DFT results

crystal  space group  case  theory  result
tetragonal CaWMnP2  #119  -2% [100] uniaxial strain  PBEsol+DMFT  largest long-lived d-shell local moment in the paramagnetic state 2.202 μ_B; largest instantaneous d-shell magnetic moment 2.699 μ_B
monoclinic TiVO4  #12  -  PBEsol+DMFT  largest long-lived d-shell local moment in the paramagnetic state 0.971 μ_B; largest instantaneous d-shell magnetic moment 1.577 μ_B
tetragonal Rh6CoCuGa8  #139  -  PBEsol+DMFT  largest long-lived d-shell local moment in the paramagnetic state 0.438 μ_B; largest instantaneous d-shell magnetic moment 1.415 μ_B; QP mass enhancement 1.321
D019 Ti3Sn  -  -  PBEsol+DMFT  largest long-lived d-shell local moment in the paramagnetic state 0.240 μ_B; largest instantaneous d-shell magnetic moment 1.689 μ_B; QP mass enhancement 1.285